Ir₆TaHf₂Sc₃ [Cmmm, orthorhombic] was studied in optB88-vdW (remark: doubtful: it includes the strain energy of another functional's geometry), where its formation enthalpy equals -0.95 eV/atom. SbTaO₄ [Cmc2₁, orthorhombic] was studied in GGA-PBEsol, where its formation enthalpy equals -2.27 eV/atom. Ba2PtCuSb2 [P-6m2] was studied in MACE-MPA-0 (machine-learned potential), where its formation enthalpy equals -0.83 eV/atom. Within r²SCAN, Pb₂HfCaO₆ [F4̄3m, cubic] is found to have a formation enthalpy of -2.27 eV/atom.